Calculated properties

| Crystal | Symmetry | observed | Functional | Result |
|---|---|---|---|---|
| orthorhombic calcium difluoride | - | CaF2 (Fm-3m): refractive index = 1.4338 (polycrystal, at 589 nm, 297 K, hot-pressed, 99.998% dense, spectrometer); CaF2 (fluorite, Fm-3m): refractive index = 1.43 (at 1000 nm) | r2SCAN shifted to the HSE06 gap | refractive index along the a axis at 589 nm 1.51; index of refraction for b-polarized light (589 nm) 1.51; refractive index n in the crystallographic c direction at λ = 589 nm 1.52 |
| CsKPdBr4 | Pmmm | - | r2SCAN+rVV10 | dE_g/dP -85.1 meV/GPa; calculated change in band gap per unit volumetric strain 1.14 eV; calculated V(∂Eg^dir/∂V) 1.14 eV; bulk modulus 13.4 GPa |
| Sc3CuAl3Sn2 | P-62m | - | r2SCAN | position of the reflectivity dip 460 nm; R_min at the reflectivity dip 48 % |
| Ce2PaO6 | Immm | - | r2SCAN | magnetic polarization J 0.095 T; electron spin polarisation at εF 100 % |
| Y3ScMg6 | P21/m | - | r2SCAN | on-site magnetic moment m_Sc -0.05 μ_B |
| PdZn | C2/m | - | r2SCAN | Pd 4d projected DOS at the Fermi level (states/eV per Pd atom) 0.15; Zn 3d projected DOS at the Fermi level (states/eV per Zn atom) 0.007 |
| Sc2Hf2Zr5 | C2/m | - | r2SCAN | unscreened plasma energy of the conduction electrons 3.70 eV; lowest bare plasma energy over all polarisations 3.07 eV; energy of the lowest-lying plasmon 15.84 eV; plasmonic FOM (−Re ε/Im ε) at 633 nm 0.38; solar absorptance αs (opaque) 37 %; visible light transmittance of a 10 nm film 29 % |
| La2MgTe4 | I-42d | - | r2SCAN+rVV10 | electron band mass 0.77 m_0 |
| Rb2CoF6 | Fm-3m | - | HSE06 | calculated minimum direct energy gap 4.00 eV |
| Rh2ZnGa2 | P4/mbm | - | r2SCAN | unscreened plasma energy of the conduction electrons 5.44 eV; lowest bare plasma energy over all polarisations 4.36 eV; energy of the lowest-lying plasmon 17.18 eV; solar absorptance αs (opaque) 44 %; visible light transmittance of a 10 nm film 33 %; hyperbolic spectral bandwidth Δ(ħω) 0.00 eV |
| Sc5MgPt6 | Immm | - | r2SCAN | Sc–Pt nearest-neighbor distance 2.80 angstrom; Mg–Pt nearest-neighbor distance 2.86 angstrom |
| SrNi2V2O8 | R-3 | - | r2SCAN+U | mean net atomic charge of Sr from Bader analysis 1.70 e; mean net atomic charge of Ni from Bader analysis 1.39 e; mean net atomic charge of V from Bader analysis 2.24 e; mean net atomic charge of O from Bader analysis -1.12 e |
| Ce2CrN3 | Immm | - | r2SCAN | bare plasma frequency ωpl 1.51 eV; Fermi-surface rms average of vF 1.78 ×10⁵ m/s; ρ0λ product 39.6 ×10⁻¹⁶ Ω m²; ωp,min 0.27 eV; largest principal plasma frequency 2.12 eV; ρλ product along the best axis 21.7 ×10⁻¹⁶ Ω m² |
| AgCo(SeO3)2 | Pna21 | - | r2SCAN+U | electron effective mass along the c axis 0.96 m_0; conduction-band effective mass along a 1.0 m_0; electron mass parallel to the b-axis 1.2 m_0 |
| Rb2LiAuH4 | Fddd | - | r2SCAN | hole effective mass along [100] 1.2 m_0; mh* along c 3.0 m_0; mh* (∥ b) 9.3 m_0 |
| CsOsO4 | I41/a | - | r2SCAN | electron DOS mass mde 7.2 m_0; effective density of states in the conduction band at room temperature 4.9e+20 per cm³; energy separation to the next conduction band of the same spin 0.26 eV; hole effective mass 17 m_0; DOS effective mass m*_DOS (holes) 21 m_0; effective density of states in the valence band at room temperature 2.5e+21 per cm³ |
| ZrCuAuAl | P-6m2 | - | r2SCAN | bare plasma frequency ωpl 3.00 eV; Fermi-surface rms average of vF 3.43 ×10⁵ m/s; ρ0λ product 21.9 ×10⁻¹⁶ Ω m²; ωp,min 2.33 eV; largest principal plasma frequency 3.29 eV; ρλ product along the best axis 21.2 ×10⁻¹⁶ Ω m² |
| gallium orthoniobate | I41md | - | r2SCAN | occupation n_2p per O atom 4.9; O 2p-band center vs. VBM (occupied states) -2.66 eV |
| PdIn6Ge2 | P-62m | - | r2SCAN | occupation n_4d per Pd atom 9.3; normalized first moment of the occupied Pd 4d projected density of states about EF -3.55 eV; occupation n_5s per In atom 1.2; normalized first moment of the occupied In 5s projected density of states about EF -4.80 eV; occupation n_5p per In atom 1.7; normalized first moment of the occupied In 5p projected density of states about EF -4.05 eV |
| Ni3GaB | P63/mmc | - | r2SCAN | product of resistivity and electron mean free path along the least favourable axis 12.0 ×10⁻¹⁶ Ω m² |
| YPd5Ga7 | Imm2 | - | r2SCAN | volume-specific absorption cross-section σ_abs/V of a small sphere in H₂O (400–700 nm) 17 μm²/μm³; volume-specific absorption cross-section σ_abs/V of a small sphere in H₂O (700–1350 nm) 4.6 μm²/μm³ |
| Sr2Ir4Ga3Ge | P-4m2 | - | r2SCAN | volume-specific absorption cross-section σ_abs/V of a small sphere in H₂O (400–700 nm) 17 μm²/μm³; volume-specific absorption cross-section σ_abs/V of a small sphere in H₂O (700–1350 nm) 5.3 μm²/μm³ |
| CaCoC2 | Amm2 | - | r2SCAN | bare plasma frequency ωpl 0.74 eV; Fermi-surface rms average of vF 1.46 ×10⁵ m/s; ρ0λ product 151 ×10⁻¹⁶ Ω m²; ωp,min 0.25 eV; largest principal plasma frequency 0.94 eV; ρλ product along the best axis 104 ×10⁻¹⁶ Ω m² |
| Ti6IrSe2 | P-62m | - | r2SCAN | E_form -0.82 eV/atom |